Calculated properties

MgEu2H6 (P-3m1, #164) | r²SCAN | average Bader charge of Eu 1.41 e | average Bader charge of Mg 1.65 e | average Bader charge of H -0.74 e
Os2AcSi2 (I4/mmm, #139) | r²SCAN | average Bader charge of Ac 1.76 e | average Bader charge of Os -1.47 e | average Bader charge of Si 0.59 e
Hg3ZrS2F6 (P-3m1) | r²SCAN | average Bader charge of Hg 0.83 e | average Bader charge of Zr 2.88 e | average Bader charge of S -0.37 e | average Bader charge of F -0.77 e
Na6TiCl8 (R-3m) | r2SCAN+U | average Bader charge of Na 0.88 e | average Bader charge of Ti 1.53 e | average Bader charge of Cl -0.85 e
CrH2Cl6 (C2/c, #15) | r2SCAN+U+rVV10 | average Bader charge of Cr 1.73 e | average Bader charge of H 0.36 e | average Bader charge of Cl -0.41 e
Cu8Sc3 (C2/m, #12) | r²SCAN | average Bader charge of Sc 1.53 e | average Bader charge of Cu -0.57 e
Co2ScB6 (Immm, #71) | r²SCAN | average Bader charge of Sc 1.70 e | average Bader charge of Co 0.24 e | average Bader charge of B -0.36 e
PdLiPSe4 (I4/mcm, #140) | r²SCAN | average Bader charge of Li 0.93 e | average Bader charge of Pd 0.20 e | average Bader charge of P 0.50 e | average Bader charge of Se -0.41 e
Ag2TaBr8 (P2/m) | r2SCAN+rVV10 | average Bader charge of Ag 0.59 e | average Bader charge of Ta 2.30 e | average Bader charge of Br -0.43 e
HfTl2Te3O12 (R-3m, #166) | r²SCAN | average Bader charge of Tl 0.88 e | average Bader charge of Hf 2.77 e | average Bader charge of Te 3.53 e | average Bader charge of O -1.26 e
Pd6CuAl2 (P42/mnm) | r²SCAN | average Bader charge of Pd -0.65 e | average Bader charge of Cu 0.22 e | average Bader charge of Al 1.85 e
Sn6Ni4Mg (I-42m, #121) | r²SCAN | average Bader charge of Mg 1.57 e | average Bader charge of Ni -0.51 e | average Bader charge of Sn 0.08 e
Tl2SnTeO6 (P-31c) | r2SCAN+rVV10 | average Bader charge of Tl 0.77 e | average Bader charge of Sn 2.56 e | average Bader charge of Te 3.38 e | average Bader charge of O -1.25 e
Cu2SrTe2 (P-3m1, #164) | r2SCAN+rVV10 | average Bader charge of Sr 1.43 e | average Bader charge of Cu 0.22 e | average Bader charge of Te -0.93 e
LaRhSi2 (Cmcm) | r²SCAN | average Bader charge of La 1.54 e | average Bader charge of Rh -1.35 e | average Bader charge of Si -0.09 e
In2GaCl3 (P-1) | r2SCAN+rVV10 | average Bader charge of In 0.75 e | average Bader charge of Ga 0.69 e | average Bader charge of Cl -0.73 e
PdNbHf (P4/nmm, #129) | r²SCAN | average Bader charge of Hf 1.35 e | average Bader charge of Nb -0.26 e | average Bader charge of Pd -1.09 e
Nb5ZrC4 (C2/m, #12) | r²SCAN | average Bader charge of Zr 1.92 e | average Bader charge of Nb 1.16 e | average Bader charge of C -1.93 e
KCN (Pmmn, #59) | r²SCAN | average Bader charge of K 0.87 e | average Bader charge of C 0.70 e | average Bader charge of N -1.57 e
Rh3Ni3Ti2 (Pmmm, #47) | r²SCAN | average Bader charge of Ti 1.51 e | average Bader charge of Ni -0.27 e | average Bader charge of Rh -0.74 e
HfAg2 (I4/mmm) | r²SCAN | average Bader charge of Hf 1.51 e | average Bader charge of Ag -0.76 e
Sn3Pt4SrBa2 (P-4m2, #115) | r²SCAN | average Bader charge of Ba 1.32 e | average Bader charge of Sr 1.29 e | average Bader charge of Pt -1.23 e | average Bader charge of Sn 0.34 e
ScSeS (P21, #4) | r²SCAN | average Bader charge of Sc 1.84 e | average Bader charge of Se -0.63 e | average Bader charge of S -1.21 e
Ca2Ag5Au4 (Fmmm) | r²SCAN | average Bader charge of Ca 1.49 e | average Bader charge of Ag -0.09 e | average Bader charge of Au -0.64 e